r²SCAN run on an O vacancy holding one H in amorphous In-Zn oxide (In:Zn = 1:1), charge +1, with H bonded to In at 1.86 Å, In at 2.21 Å, and 2.59 Å from the nearest O (remark: a learned potential made the glass; this method's wavenumbers just missed their lab check) finished: harmonic ν_max of H = 1262 cm⁻¹, Bader net charge on hydrogen = -0.43 e
r²SCAN run on low-density a-InGaZnO4 (ρ = 5.53 g/cm³), O atom (bonded to 2 In and 1 Zn; 3.76 Å from the defect) at interstitial H (charge +1; as a hydroxyl; nearest metals In at 2.5 Å, Zn at 2.6 Å, In at 2.6 Å, Zn at 2.7 Å and Ga at 2.9 Å) (remark: such values missed their lab check; a learned potential made the glass; includes a lasting rearrangement of the glass) finished: ¹⁷O quadrupole coupling constant (C_Q) = 5.01 MHz, EFG tensor asymmetry = 0.29
rev-vdW-DF2 run on amorphous SiO2 with 4.1 OH/nm², band of the bend of OH bonded to Si (mixed with the antisymmetric N-C stretch of CH3 bonded to N; the highest in wavenumber of 3 such; one mode per cell) at the reacting site after the step O-H* + SiMe2(NMe2)2 → O-SiMe(NMe2)2* + CH4, slab model with a cell area of 1.5 nm² (remark: such values missed their lab check in r2SCAN+rVV10; one small patch, and a learned potential made the glass; the product may have lower forms) finished: harmonic vibrational frequency = 1215 cm⁻¹
r²SCAN+rVV10 run on clean Si(001)-2x1, one Sn in the nearest non-bonded like site of the top layer, reaction AsH3(g) → AsH2* + H* (dissociative adsorption) at the two atoms of one dimer (bare Si and bare Si), 2.36 nm² simulation cell (remark: this method missed its lab check on barriers; the adsorbed state is at another site) finished: activation energy from the adsorbed state = 0.62 eV
r²SCAN+rVV10 run on amorphous Al2O3 with 7.2 OH/nm², HfCl4 adsorbed, 1.11 nm² periodic slab model (remark: includes a surface proton's move; one patch of a glass that a learned potential made; the slab has a lower form) finished: shortest distance from the molecule's Hf to the surface's O = 2.19 Å, shortest distance from the molecule's Cl to the surface's Al = 2.37 Å, shortest distance from the molecule's Cl to the surface's H = 2.22 Å, maximum relative elongation of the molecule's Hf–Cl bonds on adsorption = 13 %, total Bader charge of the adsorbed molecule = -0.18 e
PBEsol run on Σ7 (321)[-111] symmetric tilt grain boundary in bcc Fe (remark: the same calculation in r2SCAN missed its lab check; the boundary has opposed moments) finished: EGB = 1.723 J/m^2
r²SCAN run on a-InGaZnO (In:Ga:Zn = 1:3:2), O atom (of those within 4 Å) whose 1s level changes most at an O vacancy holding one H (charge -1; with two electrons trapped on metals) (remark: such values missed their lab check; a learned potential made the glass; some sites may ionize in a larger cell; some sites aren't minima in HSE06; some sites include a lasting rearrangement of the glass; most sites are probably less stable than at charge +1) finished: mean magnitude of the ¹⁷O quadrupolar coupling constant C_Q over 17 sites = 4.09 MHz, ¹⁷O C_Q magnitude (min of 17 sites) = 2.04 MHz, unsigned ¹⁷O QCC (C_Q), max. over 17 sites = 6.31 MHz, standard deviation (1σ) of the magnitude of the ¹⁷O quadrupolar coupling constant C_Q over 17 sites = 1.14 MHz
harmonic transition-state theory on rev-vdW-DF2 run on *CH3C + *O → *CH2C + *OH on Mo(110) (remark: this method missed its lab check on barriers) finished: common logarithm of the rate constant of the forward reaction in s⁻¹ per site, at 200 °C and unit coverages = -3.3, common logarithm of the rate constant of the forward reaction in s⁻¹ per site, at 300 °C and unit coverages = -0.6, common logarithm of the rate constant of the forward reaction in s⁻¹ per site, at 400 °C and unit coverages = 1.3, log10 of the reverse rate constant in s⁻¹ at 300 °C, per site at unit coverages = 8.3